compound & symmetry & functional & result & experimental value \\
\hline
AgTcO(PO₄) & C2/c, No. 15 & DFT-r2SCAN & mass density 5.49 g cm⁻³; E_compound − E_competing phases 18 meV/atom; crystal binding energy relative to isolated atoms 5.04 eV per atom & - \\
RbNi₂As₄ & I4/mmm, No. 139 & r²SCAN+rVV10 & mass density 5.72 g cm⁻³; E_compound − E_competing phases 118 meV/atom; crystal binding energy relative to isolated atoms 3.55 eV per atom; DOS at the Fermi level 0.47 per eV per atom & - \\
tetragonal PbTeO₃ & - & DFT-r2SCAN & mass density 7.37 g cm⁻³; E_compound − E_competing phases -10 meV/atom; crystal binding energy relative to isolated atoms 3.94 eV per atom & PbTeO3 (plumbotellurite, α, orthorhombic): density = 7.2 g/cm³ \\
NaPb₃Se₄ & Pm3̄m, No. 221 & DFT-r2SCAN & mass density 7.23 g cm⁻³; E_compound − E_competing phases 38 meV/atom; crystal binding energy relative to isolated atoms 3.17 eV per atom; DOS at the Fermi level 0.53 per eV per atom & - \\
CaHfN₂ & R3̄m, No. 166 & DFT-r2SCAN & mass density 7.88 g cm⁻³; E_compound − E_competing phases -183 meV/atom; crystal binding energy relative to isolated atoms 6.32 eV per atom & - \\
poitevinite (CuSO₄·H₂O) & - & r²SCAN+rVV10 & mass density 3.42 g cm⁻³; E_compound − E_competing phases -15 meV/atom; crystal binding energy relative to isolated atoms 4.13 eV per atom & - \\
Bi₂O₂(SO₄) & C2/c, No. 15 & DFT (LDA) & mass density 8.04 g cm⁻³ & - \\
RbLi₂SbS₄ & I4̄2m, No. 121 & DFT-PBEsol & mass density 2.98 g cm⁻³ & - \\
γ-TiAl & P4/mmm, No. 123 & DFT-r2SCAN & mass density 3.86 g cm⁻³; E_compound − E_competing phases -22 meV/atom; crystal binding energy relative to isolated atoms 4.58 eV per atom; DOS at the Fermi level 0.76 per eV per atom & TiAl (L1_0, P4/mmm): cohesive energy = 4.51 eV per atom; TiAl (γ, P4/mmm): density = 3.83 g/cm³ \\
Rb₂WNF₅ & Cm, No. 8 & DFT-r2SCAN & mass density 5.01 g cm⁻³; E_compound − E_competing phases 10 meV/atom; crystal binding energy relative to isolated atoms 4.67 eV per atom & - \\
Tl₂Al₄Te₉ & P4/m, No. 83 & r²SCAN+rVV10 & mass density 5.81 g cm⁻³; E_compound − E_competing phases 26 meV/atom; crystal binding energy relative to isolated atoms 3.26 eV per atom & - \\
LiAsF₆ & Fm3̄m, No. 225 & DFT-PBE & mass density 2.87 g cm⁻³; E_compound − E_competing phases 5 meV/atom; crystal binding energy relative to isolated atoms 3.80 eV per atom & - \\
EuSO₄ & F4̄3m, No. 216 & DFT-r2SCAN & mass density 4.58 g cm⁻³; E_compound − E_competing phases 249 meV/atom; crystal binding energy relative to isolated atoms 4.85 eV per atom & EuSO4 (BaSO4 type, Pnma): density = 5.38 g/cm³ (X-ray diffraction) \\
Ra₂CoNbO₆ & I4/mmm, No. 139 & r²SCAN+U & mass density 8.30 g cm⁻³; E_compound − E_competing phases 42 meV/atom & - \\
Li₂Mn₃F₈ & P1̄, No. 2 & r²SCAN+U & mass density 3.62 g cm⁻³; E_compound − E_competing phases 22 meV/atom & - \\
NaLiCoS₂ & P3m1, No. 156 & r²SCAN+rVV10 & mass density 2.93 g cm⁻³; E_compound − E_competing phases 3 meV/atom; crystal binding energy relative to isolated atoms 3.82 eV per atom & - \\
Cu₂TiGa & Fm3̄m, No. 225 & r²SCANh & mass density 7.69 g cm⁻³ & - \\
Ta₅Os₃C & P6₃/mcm, No. 193 & DFT-r2SCAN & mass density 17.87 g cm⁻³; crystal binding energy relative to isolated atoms 8.32 eV per atom; DOS at the Fermi level 0.50 per eV per atom & - \\
As₂TeSe₂ & C2, No. 5 & DFT-r2SCAN & mass density 4.73 g cm⁻³; E_compound − E_competing phases 7 meV/atom; crystal binding energy relative to isolated atoms 2.70 eV per atom & - \\
Ni₃Bi₂Se₂ & C2/m, No. 12 & DFT-PBE & mass density 8.97 g cm⁻³; E_compound − E_competing phases -32 meV/atom; crystal binding energy relative to isolated atoms 3.74 eV per atom; DOS at the Fermi level 0.38 per eV per atom & density = 9.21 g/cm³ (Bi2Ni3S2 type (parkerite), single crystal, X-ray density, X-ray diffraction) \\
Lu₄YAc₃O₁₂ & Pm, No. 6 & DFT-r2SCAN & mass density 9.27 g cm⁻³; E_compound − E_competing phases 35 meV/atom; crystal binding energy relative to isolated atoms 7.06 eV per atom & - \\
Cs2K4Fe2O5 & C2/m & DFT-r2SCAN & mass density 3.72 g cm⁻³; E_compound − E_competing phases -9 meV/atom; crystal binding energy relative to isolated atoms 3.64 eV per atom & - \\
La₃EuSb₂Te₃ & P6₃/mcm, No. 193 & DFT-PBE & mass density 7.16 g cm⁻³; E_compound − E_competing phases 109 meV/atom; crystal binding energy relative to isolated atoms 4.38 eV per atom; DOS at the Fermi level 0.22 per eV per atom & - \\
LiTi₄Ga₅ & P4/m, No. 83 & DFT-r2SCAN & mass density 5.97 g cm⁻³; E_compound − E_competing phases 11 meV/atom; crystal binding energy relative to isolated atoms 3.94 eV per atom; DOS at the Fermi level 0.62 per eV per atom & - \\